Q: What does HSE06 give for Fe₃CoRh₄As₈ in Cm (remark: doubtful: it includes the strain energy of another functional's geometry)?
A: The enthalpy of mixing ΔH_mix from the Pmn21 end members CoRhAs₂ and FeRhAs₂ is -10.59 meV per atom.